Computed values

* monoclinic Na$_3$Sc$_2$InSe$_6$ (C2/m): r²SCAN shifted to the HSE06 gap n(589 nm, E ⊥ ab) 2.57, refractive index along the b axis at 589 nm 2.99, n$_a$(589 nm) 2.99
* monoclinic AgSc(CO$_3$)$_2$ (C2/c): r²SCAN shifted to the HSE06 gap refractive index along the b axis at 589 nm 1.82, refractive index at 589 nm at 4° to the c axis 1.84, refractive index at 589 nm for light polarized almost perpendicular to the bc plane 1.92
* CsBiO3 (R-3): r²SCAN shifted to the HSE06 gap n$_{⊥c}$ (λ = 589 nm) 2.13, refractive index at 589 nm for light polarized along c 2.04
* ZrBr2Cl6 (C2/c): r²SCAN+rVV10 shifted to the HSE06 gap refractive index at 589 nm for light polarized almost perpendicular to the bc plane 1.79, refractive index along the b axis at 589 nm 2.14, refractive index at 589 nm at 3° to the c axis 2.22
* triclinic C$_{12}$H$_{16}$N$_2$O$_3$ (P$\bar{1}$): r²SCAN+rVV10 shifted to the HSE06 gap refractive index at 589 nm for light polarized at 45° to b 1.59, RI at 589 nm (vibration direction 29° from a) 1.74, refractive index at 589 nm at 11° to the c axis 1.77
* monoclinic YInI$_6$ (C2): r²SCAN shifted to the HSE06 gap with spin–orbit coupling RI at 589 nm (close to the ab-plane normal) 2.35, RI at 589 nm (vibration direction 3° from a) 2.48, refractive index along the b axis at 589 nm 2.48
* olivine ferric orthophosphate (Pnma): r²SCAN+U shifted to the HSE06 gap n$_a$(589 nm) 1.95, refractive index along the b axis at 589 nm 1.88, refractive index at 589 nm for light polarized along c 1.90; vs lab value: refractive index = 1.91 (heterosite, at 589 nm, greatest principal value, natural mineral, may contain Mn), refractive index = 1.86 (heterosite, at 589 nm, least principal value, natural mineral, may contain Mn)
* monoclinic Li$_2$FeCr(PO$_4$)$_2$ (P2$_1$/m): r²SCAN+U shifted to the HSE06 gap refractive index at 589 nm at 26° to the c axis 1.68, refractive index along the b axis at 589 nm 1.69, RI at 589 nm (vibration direction 28° from a) 1.70
* monoclinic SrPt$_4$P$_6$ (C2/c): r²SCAN shifted to the HSE06 gap RI at 589 nm (vibration direction 39° from a) 4.54, refractive index along the b axis at 589 nm 4.67, refractive index at 589 nm at 40° to the c axis 4.79
* tetragonal Sr$_2$FeO$_3$Cl (P4/nmm): r²SCAN+U shifted to the HSE06 gap n$_{⊥c}$ (λ = 589 nm) 2.01, refractive index at 589 nm for light polarized along c 1.96
* C22H20N2O8 (P-1): r²SCAN+rVV10 shifted to the HSE06 gap refractive index at 589 nm for light polarized at 31° to b 1.51, RI at 589 nm (vibration direction 47° from a) 1.96, refractive index at 589 nm at 33° to the c axis 2.00
* triclinic C$_{15}$H$_{10}$Br$_2$O (P$\bar{1}$): r²SCAN+rVV10 shifted to the HSE06 gap refractive index at 589 nm for light polarized at 40° to b 1.77, RI at 589 nm (vibration direction 33° from a) 1.87, refractive index at 589 nm at 47° to the c axis 1.94
* 4H-zinc monosulfide: r²SCAN shifted to the HSE06 gap n$_{⊥c}$ (λ = 589 nm) 2.37, refractive index at 589 nm for light polarized along c 2.38; vs lab value: ZnS (phase not stated): refractive index = 2.356 (single crystal, at 589.3 nm, in the basal plane, uniaxial (hexagonal) form); ZnS (wurtzite, P63mc): refractive index = 2.35 (single crystal, at 671 nm, along c, artificial crystals, microscope)
* monoclinic Ca$_2$YSbO$_6$ (Pc): r²SCAN shifted to the HSE06 gap RI at 589 nm (close to the ab-plane normal) 1.88, refractive index along the b axis at 589 nm 1.91, RI at 589 nm (vibration direction 7° from a) 1.91
* tetragonal BaAg$_2$Se$_2$ (I4/mmm): r²SCAN+rVV10 shifted to the HSE06 gap n$_{⊥c}$ (λ = 589 nm) 3.16, refractive index at 589 nm for light polarized along c 3.63
* Cs2AuIF8 (Immm): r²SCAN shifted to the HSE06 gap n$_a$(589 nm) 1.50, refractive index along the b axis at 589 nm 1.73, refractive index at 589 nm for light polarized along c 1.74